Calculated properties

Within DFT (r2SCAN), Sc<sub>4</sub>Rh<sub>5</sub>Al (#123) is found to have a width of the hyperbolic region of 0.00 eV and an interband ε<sub>2</sub> averaged over 800–2500 nm of 48.